Simulation summary

ScPdP (scandium palladium phosphide) (#189), (10-10) surface plane, film thickness 22.6 Å / HSE06 hybrid DFT (remark: doubtful: it includes the strain energy of another functional's geometry) / surface formation energy 1.8 J/m2
intermetallic PdAg3 (#194) / DFT (PBEsol) / density of states within about 0.4 eV of the Fermi energy 0.292 states/eV per atom
Ba2Ca2SbBiS (I4mm), (100) surface, 7.8 Å film / DFT (PBEsol) / vacuum work function 2.9 eV
BaPd4B (Pnma), (001) surface, 11.9 Å film / r²SCAN+SOC / vacuum work function 2.9 eV
BaSi2TeO8 (C2/m), Al substituting for Si, 1 in 6 / r2SCAN meta-GGA / theoretical HOMO-LUMO energy gap ΔE_HL 0.984 eV
intermetallic Zr3Sn (#221), (1 1 1) surface plane, film thickness 10.2 Å / DFT (PBEsol) / vacuum work function 4.3 eV
C11b MoGe2, Si_Ge defect, 1 in every 18 substituted / r2SCAN meta-GGA / unit cell dimension a 3.313 Å / cell length c 8.171 Å / average distance from the impurity site to the 10 nearest atoms 2.693 Å / volume change per atom -0.620 %
Sr2FeNbO6 (strontium iron niobium oxide) (#14), (0 1 0) surface plane, film thickness 8.3 Å / DFT (PBEsol) (remark: not the ground state; doubtful) / EA 4.1 eV
Au5Ag6Cu (Immm), (001) surface, 6.0 Å film / r2SCAN meta-GGA (remark: doubtful) / density of states within about 0.2 eV of the Fermi energy 0.335 states/eV per atom
RuB (ruthenium boride) (#71), (0 1 0) surface plane, film thickness 7.4 Å / r2SCAN meta-GGA / density of states within about 0.2 eV of the Fermi energy 0.559 states/eV per atom
Sc2CS (#194), (11-20) surface plane, film thickness 8.5 Å / rev-vdW-DF2 (remark: doubtful: it includes the strain energy of another functional's geometry) / surface formation energy 2.0 J/m2
CaIrFeGe2 (I-4m2), Cu substituting for Fe, 1 in 5 / PET-OMat-S (machine-learned potential) / energy of substitution 0.1 eV
In4AlP4Sb (#8), (11-20) surface plane, film thickness 8.4 Å / r2SCAN meta-GGA / average nearest-neighbor distance 2.507 Å / z_max − z_min of the slab's atomic positions 7.818 Å / shortest interatomic distance 2.320 Å
Rh6Zn5B (rhodium zinc boride) (#71), (0 1 0) surface plane, film thickness 8.9 Å / HSE06 hybrid DFT / density of states within about 0.2 eV of the Fermi energy 0.352 states/eV per atom
ordered Sn0.5Ge0.5 (#8) / r2SCAN meta-GGA / formation enthalpy 0.1 eV/atom
In2Si2O7 (#12), As_O defect (site 3 of 3), 1 in every 28 substituted / HISS / theoretical largest E_g near the Fermi energy 2.601 eV / theoretical HOMO-LUMO energy gap ΔE_HL 2.601 eV / total magnetization of the cell 1 Bohr magnetons / max. atomic spin moment m_s 0.365 Bohr magnetons
intermetallic Sr2AuAg3Al4 (#21), Si_Al defect (site 2 of 3), 1 in every 12 substituted / optB88-vdW / density of states within about 0.4 eV of the Fermi energy 0.448 states/eV per atom
B2PSb (#160) / rSCAN (remark: doubtful: it includes the strain energy of another functional's geometry) / formation enthalpy 0.1 eV/atom
Pt3S2Se2Te2 (#8), (0 1 0) surface plane, film thickness 5.8 Å / SG4 / density of states within about 0.2 eV of the Fermi energy 0.382 states/eV per atom
A15 Zr3Au, neutral V_Au defect, 32-site supercell / r2SCAN meta-GGA / density of states within about 0.4 eV of the Fermi energy 0.998 states/eV per atom
FeNi2S4 (iron nickel sulfide) (#141) / r2SCAN meta-GGA / density of states within about 0.4 eV of the Fermi energy 0.523 states/eV per atom
β-GaS (#194) / DD-r²SCANH / theoretical largest E_g near the Fermi energy 2.737 eV / theoretical HOMO-LUMO energy gap ΔE_HL 2.737 eV [experiment: band gap = 2.5 eV]
intermetallic Au5Cu3 (#123) / r²SCAN+SOC / density of states within about 0.4 eV of the Fermi energy 0.293 states/eV per atom
Ca5AuSi2 (calcium gold silicide) (#69) / r2SCAN meta-GGA (remark: doubtful: the average over energy may be far from the value at the Fermi level itself, and can even change the other way) / density of states within about 0.4 eV of the Fermi energy 0.537 states/eV per atom
NaInSe2 (sodium indium selenide) (#166), (11-20) surface plane, film thickness 9.9 Å / PBE0@PBE / theoretical lowest direct bandgap 2.563 eV
intermetallic Hf2Pt12AlGa (#139) / HISS / density of states within about 0.4 eV of the Fermi energy 0.372 states/eV per atom / enthalpy of mixing ΔH_mix from the P4/mmm end members HfPt6Ga and HfPt6Al 0.590 meV atom⁻¹
intermetallic BaSr2Cu (#166), (11-20) surface plane, film thickness 6.5 Å / HSE06 hybrid DFT (remark: doubtful: it includes the strain energy of another functional's geometry) / surface formation energy 0.4 J/m2
Sc4RhAu2Ag (R-3m), (10-10) surface, 6.8 Å film / HSE06 hybrid DFT / density of states within about 0.2 eV of the Fermi energy 0.587 states/eV per atom
intermetallic TiMo3 (#225) / DFT (PBEsol) / mean atomic volume 15 Å3/atom
ordered Mg0.125Zn0.875O (#5), neutral V_O defect (site 4 of 4), 32-site supercell / WC / theoretical largest E_g near the Fermi energy 1.665 eV / theoretical HOMO-LUMO energy gap ΔE_HL 1.665 eV
BaSr2CaSb2O (I4mm) / DFT (PBEsol) / mean atomic volume 30 Å3/atom
Ca2NiTe4O10Cl2 (#2), Sb_Te defect (4-fold site), 1 in every 8 substituted / r²SCAN+rVV10 (remark: doubtful: the cell isn't fully relaxed) / total magnetization of the cell 3 Bohr magnetons / max. atomic spin moment m_s 1.621 Bohr magnetons